Calculations on BaSrO₂ (space group Cmmm) with MACE-MPA-0 (machine-learned potential) yield a heat of formation of -2.65 eV atom⁻¹. Calculations on Ru₆Co₆Cu₃Ni (space group Fmm2) with r²SCAN yield a DOS near E_F (about ±0.4 eV) of 0.889 states/eV per atom, a spin polarization near the Fermi level of -5.21 % and a largest single-site spin moment (m_max) of 2.051 μ_B. With HSE, we obtain for the Sb(S)× defect (next to 1 Cu and 1 S) in Rb₂Ba₃Cu₂Sb₂S₁₀ (space group C2/m) (periodic cell with 38 atoms) (remark: doubtful) a calculated maximum gap around the Fermi energy of 0.813 eV. Calculations on CoPtIr2Ge2Si6 (space group Pm) with GGA-PBEsol yield a volume of 15.2 A^3/atom. With PET-OMat-S (machine-learned potential), we obtain for ScNi2Ge3 (space group I4/mmm) a shear modulus (VRH average) of 45.39 GPa, a Young's modulus (Voigt–Reuss–Hill average) of 120.2 GPa, an elastic tensor component C11 of 173.0 GPa, an elastic tensor component C12 of 54.40 GPa, an elastic tensor component C13 of 95.20 GPa and an elastic tensor component C33 of 211.2 GPa. Experimentally, undoped Ag2CdGeS4 (orthorhombic, Pna2_1, Pna21) has a band gap of 2.32 eV. Calculations on the C(Ge) defect in Ag₂CdGeS₄ (space group Pmn2₁) (1 out of 4) with LC-ωPBE yield a calculated maximum gap around the Fermi energy of 6.929 eV and a calculated electronic gap between occupied and empty levels of 6.929 eV. Calculations on the (11-20) surface of CaCoNi2Ga4 (space group R-3m) (4.0 Å film) with HSE yield a calculated energy gap of 0.00 eV. Calculations on the Al(Sn) defect in SnZrNb₂S₈ (space group P3m1) (1 out of 4) with r2SCAN+D3(BJ) yield a substitution energy of -1.12 eV.